Compound & Symmetry & Method & Result \\
\hline
Cd$_3$O$_2$Cl$_2$ & P2$_1$/c & HSE06 hybrid DFT & calculated band gap 2.68 eV \\
BeAl2Po4 & I-4 & r2SCAN shifted to the HSE06 gap with spin–orbit coupling & refractive index at long wavelengths 3.21; electronic permittivity 10.3; refractive index at 589 nm 3.87; birefringence at long wavelengths 0.042; birefringence at 589 nm 0.038; onset of direct absorption at 1 per μm 0.96 eV \\
PdIrSe6 & P-1 & r2SCAN+rVV10 & elastic constant (C11) 167 GPa; elastic constant (C12) 32.4 GPa; elastic constant (C13) 24.9 GPa; elastic constant (C22) 151 GPa; elastic constant (C23) 0.7 GPa; elastic constant (C33) 64.4 GPa \\
Sr$_3$PdGa$_3$Ge$_2$ & P$\bar{6}$2m & r2SCAN meta-GGA & absorption of a small sphere in water (400 to 700 nm) 17 μm²/μm³; absorption of a small sphere in water (700 to 1350 nm) 4.7 μm²/μm³ \\
KCuGaF$_6$ & P2$_1$/c & r2SCAN meta-GGA & electron density of states mass 11 m_e; effective density of conduction states at 300 K 9.1e+20 per cm³; distance to the next conduction band of its spin 0.00 eV; hole mass 48 m_e; hole density of states mass 17 m_e; effective density of valence states at 300 K 1.8e+21 per cm³ \\
FeCo6Ga5 & Cmmm & r2SCAN meta-GGA & bulk modulus 181 GPa \\
LaVSn3 & P63/mmc & r2SCAN meta-GGA & sizes of spin moments (with spin-orbit coupling, V) 2.01 μB \\
Sm$_3$Ni$_6$Ga$_2$ & Im$\bar{3}$m & r2SCAN meta-GGA & field gradient Vzz (Ni) -2.58 ×10²¹ V/m²; field gradient's asymmetry (Ni) 0.06; quadrupole coupling size (Ni) 10.1 MHz; highest NQR line (Ni) 5.06 MHz; field gradient Vzz (Ga) 3.52 ×10²¹ V/m²; field gradient's asymmetry (Ga) 0.00 \\
CsTaS$_3$ & Pnma & r2SCAN+rVV10 & electron mass (along a) 0.79 m_e; electron mass (along b) 1.0 m_e; electron mass (along c) 16 m_e \\
Ti$_2$Te$_2$S & P2$_1$/m & r2SCAN meta-GGA & electrons per atom (filled shells, S 3p) 4.6; band centre from the Fermi level (filled shells, S 3p) -4.49 eV \\
RbBaSiO$_3$(OH) & P2$_1$ & r2SCAN shifted to the HSE06 gap & refractive index at long wavelengths 1.64; electronic permittivity 2.68; refractive index at 589 nm 1.65; birefringence at long wavelengths 0.010; birefringence at 589 nm 0.010; Abbe number 60 \\
Ti$_3$Te$_3$S & P2$_1$/m & r2SCAN meta-GGA & electrons per atom (filled shells, S 3p) 4.6; band centre from the Fermi level (filled shells, S 3p) -6.16 eV \\
RbFe2PdCl8 & C2/m & r2SCAN+U+rVV10 shifted to the HSE06 gap & refractive index at 589 nm (along b) 0.28; refractive index at 589 nm (at 17° from c) 1.93; refractive index at 589 nm (at 39° from a) 2.22 \\
Sc6RhO12 & R-3 & r2SCAN meta-GGA & bulk over shear modulus 2.55; longitudinal sound speed 7.76 km/s; transverse sound speed 3.94 km/s; mean sound speed 4.41 km/s; Debye temperature 587 K; minimum lattice thermal conductivity 1.7 W/(m K) \\
Yb2Te4O11 & C2/c & r2SCAN meta-GGA & site moments (Yb) 0.94 μB \\
HfGeCl$_6$ & P$\bar{3}$1c & r2SCAN+rVV10 & electrons per atom (filled shells, Hf 5d) 2.4; electrons per atom (filled shells, Ge 4s) 2.0; band centre from the valence band top (filled shells, Ge 4s) -5.36 eV; electrons per atom (filled shells, Ge 4p) 1.5; electrons per atom (filled shells, Cl 3p) 5.3; band centre from the valence band top (filled shells, Cl 3p) -2.53 eV \\